Simulation summary

* SnS2 in P42/nmc: r2SCAN+rVV10 volume 25.8 Å³ per atom
* PbPtS2 in P4bm: GGA-PBEsol volume 21.2 Å³ per atom
* RbNaRu₃As₃ in P4mm: r2SCAN+rVV10 volume 21.1 Å³ per atom
* NaLiHf₂Ge₂ in P4̄m2: GGA-PBE volume 19.0 Å³ per atom